At the HSE06 hybrid DFT level, TaScN₂ (P6₃/mmc, no. 194) shows a computed smallest direct band-gap energy Eg,dir of 0.33 eV. According to r²SCAN+rVV10, VLiO₂F₂ (I4₁md, no. 109) has a computed smallest direct band-gap energy Eg,dir of 1.97 eV. According to HSE06 hybrid DFT, RbLuOF2 (P4/mmm) has a computed smallest direct band-gap energy Eg,dir of 4.76 eV. According to HSE06 hybrid DFT, La₅TlS₈ (I-4, no. 82) has a computed smallest direct band-gap energy Eg,dir of 2.55 eV. At the r²SCAN+U level, 9R-cesium nickel fluoride shows a computed smallest direct band-gap energy Eg,dir of 5.00 eV. Measurements on BaF2 (Fm-3m) find a smallest direct gap of 11.0 eV (fluorite, single crystal, Γ15-Γ1 interband transition, above exciton peak, reflection spectra). According to HSE06 hybrid DFT, frankdicksonite (barium fluoride) has a computed smallest direct band-gap energy Eg,dir of 8.87 eV. Experimentally, CsGeCl3 (hexagonal) has a density of 3.15 g/cm³ (298 K). According to HSEsol, CsGeCl3 (Ama2) has a computed smallest direct band-gap energy Eg,dir of 4.75 eV, a density ρ of 3.01 g/cm3 and a ΔE vs. competing phases of 7 meV/atom. At the HSE06 hybrid DFT level, MnNd₂BaS₅ (I4/mcm, no. 140) (remark: 4f levels left out) shows a computed smallest direct band-gap energy Eg,dir of 2.08 eV.